Simulation summary

DFT-HSE06 predicts that the mercury neptunium oxide Hg2NpO4 in C2/c, #15 has a calculated band gap of 2.19 eV. r2SCAN+U predicts that VSbO5 in P2_12_12_1, #19 has a calculated band gap of 2.94 eV. DD-RSH-CAM with spin-orbit coupling predicts that Ag2MgSiSe4 in I-42m, #121 has a calculated band gap of 2.32 eV. r2SCAN+rVV10 predicts that gadolinium dichloride (GdCl2) in P6_3/mmc, #194 has a calculated band gap of 0.63 eV. DFT-HSE06 predicts that chalcopyrite MgSnSb2 has a calculated band gap of 1.03 eV. an optimally tuned hybrid with spin-orbit coupling gives BaGe7N10 in Pc, #7 a calculated band gap of 4.22 eV. DFT-HSE06 gives Cs2Mg(SeO4)2·6H2O in P2_1/c, #14 a calculated band gap of 6.18 eV. DFT-HSE06 gives BaZnB2O5 in C2 a calculated band gap of 5.46 eV. DFT-HSE06 gives CaMo5O8 in P21/c a calculated band gap of 0.70 eV. DFT-HSE06 predicts that Sr6CaZr(BO3)6 in R-3, #148 has a calculated band gap of 6.08 eV. DFT-HSE06 gives neodymium disilicate (Nd2Si2O7) in Fd-3m, #227 (remark: 4f levels left out) a calculated band gap of 6.15 eV. r2SCAN+U gives Cs2CoSiO4 in I-4, #82 a calculated band gap of 3.68 eV.